Computed values

When spinel zinc gallate [Fd-3m, cubic] is calculated with r2SCAN, the linear pressure coefficient of E_g is 36.3 meV/GPa, the calculated volumetric deformation potential of the energy gap is -7.19 eV, the calculated dE_g^dir/d ln V is -7.35 eV and the bulk modulus of elasticity is 198 GPa. In the lab, it shows a bulk modulus of 233 GPa (spinel).